Simulation summary

PBEsol run on CoCu, (11-20)-oriented film, approximately 7 Å thick, with Ni on the outermost Co sites finished: average nearest-neighbour interatomic distance = 2.374 Å, thickness between the outermost atoms = 6.098 Å, substituent–host NN distance in the slab = 2.322 Å